amorphous In-Ga-Zn-O (In:Ga:Zn = 10:1:1), In atom (bonded to 5 O at 2.09 to 2.17 Å), defect-free, quenched sample 6
functional: HSE06 on r2SCAN geometries
remark: such values missed their lab check, which had only other elements; a learned potential made the glass
¹¹⁵In quadrupole coupling C_Q (eQV_zz/h): -175 MHz